Computed values

RPBE predicts that V at the (11-21)[1-100] symmetric tilt grain boundary in hcp Ru (one solute atom per 0.84 nm²) (remark: the same calculation in r2SCAN missed its lab check) has a minimum segregation energy over all sites, relative to a substitutional site in bulk Ru (negative if bound) of -0.28 eV.